DFT results

| Crystal | Case | Theory | Remark | Si···N separation of the attacked centre and the leaving atom [angstrom] | Interatomic distance from the attacked Si center to the attacking H of the reacting molecule [angstrom] | Distance d(H–H) between the molecule's attacking atom and the atom being transferred [angstrom] | r(leaving N···transferred H) [angstrom] |
|---|---|---|---|---|---|---|---|
| amorphous Si4O5N2 network | reaction Si-N + H2 → Si-H + H-N of one molecule with one Si-N bond, initial state with the molecule adjacent, representative 1.74 Å bond, attacked Si with 2 O + 2 N neighbours, leaving N with 3 Si neighbours at 115° and 126° to the bond | r²SCAN+rVV10 | a learned potential made the glass | 1.74 | 5.13 | 0.74 | 4.13 |